HSE06 on r²SCAN geometries run on a-InGaZnO₄ model prepared by cooling at 270 K/ps, In atom (neighbours O at 2.05, 2.06, 2.12, 2.27 and 2.33 Å; nearest metal In at 3.28 Å; 6.58 Å from the defect) at an O vacancy holding one H (charge 0; as H on metal; the missing O was bonded to 2 In and 1 Zn; nearest metals In at 2.0 Å, Zn at 2.1 Å, In at 2.6 Å, Ga at 3.2 Å and Ga at 3.3 Å) (remark: not checked against measurements; a learned potential made the glass; it may ionize in a larger cell; this method's Ga and In couplings were 30 to 70% too small in two measured radicals; the isotropic part lacks core polarization; this form is never the stable one in HSE06) finished: A_iso(¹¹⁵In) = 304 MHz, smallest-magnitude eigenvalue of the In-115 hyperfine matrix = 299 MHz, ¹¹⁵In hyperfine interaction along the principal axis of second-strongest coupling = 299 MHz, largest-magnitude eigenvalue of the In-115 hyperfine matrix = 314 MHz